Calculated properties

* monoclinic ZrO$_{2}$, arsenic atom occupying an oxygen lattice site, net defect charge +5, arsenic displaced on relaxation to a quasi-interstitial position by the empty threefold oxygen site: PBEsol interatomic distance between As and the closest of the oxygen atoms neighboring it or its unrelaxed position 1.82 angstrom, longitudinal spring constant between arsenic and its nearest oxygen atom among the neighbors of its relaxed and initial positions 14.1 eV/Å², distance r(As–O) to the 2nd nearest of the O atoms adjacent to As or to its site before relaxation 1.86 angstrom, spring constant for stretching between arsenic and the 2nd closest oxygen atom adjacent to it or to its initial position 10.5 eV/Å², 3rd shortest As–O distance, counting neighbors of As and of its unrelaxed position 1.91 angstrom, As–O bond-stretching force constant (3rd closest O atom among the neighbours of As and of its original site) 5.6 eV/Å²